First-principles data

1. orthorhombic La₂O₅Pb (210) surface in Pnma: r2SCAN surface energy per unit area 0.68 J m⁻²